cubic InLa<sub>3</sub>C (space group #221) by r2SCAN meta-GGA -> ΔH<sub>f</sub> -0.46 eV atom⁻¹
hexagonal Ni<sub>6</sub>CaGe<sub>4</sub>(20-21) slab (space group #187) by the study of adsorption in HSE06+D4 (starting from r²SCAN's structures) -> H adsorption energy (HSE06+D4) -0.90 eV, E<sub>ads</sub> of CO (HSE06+D4) -2.16 eV, hydrogen adsorption energy minus CO adsorption energy from HSE06 with the D4 dispersion correction 1.27 eV
orthorhombic AlZnHf(011) slab (space group #74) by RPBE -> adsorption energy of atomic oxygen at the GGA-RPBE level -2.22 eV, RPBE-calculated adsorption energy E<sub>ads</sub> for CO -2.04 eV, ΔE_O* − ΔE_CO* from RPBE -0.18 eV
CaIn2P2 (space group P63/mmc) by r²SCAN+rVV10 -> calculated E<sub>gap</sub> 0.85 eV
orthorhombic Cd<sub>2</sub>MgTeSe<sub>2</sub> (space group #36) by r²SCAN+rVV10 -> net magnetic moment μ 0.00 μB/atom
AgP15 (space group P-1), B on P's site by r²SCAN+rVV10, against HSE06's band edges -> acceptor energy level E<sub>A</sub> measured from the top of the valence band 0.98 eV, trap depth of the deepest defect level, relative to the nearest band edge 0.67 eV, defect luminescence band maximum 0.46 eV, classical capture barrier height in the configuration coordinate diagram 0.11 eV
triclinic LaTa<sub>2</sub>SbP<sub>4</sub>O<sub>24</sub>S<sub>2</sub> (space group #1) by HSE06 hybrid DFT -> volume per atom 15.4 Å3/atom
AgAl3As2Se2 (space group P-4m2) by HSE06 hybrid DFT -> calculated E<sub>gap</sub> 2.08 eV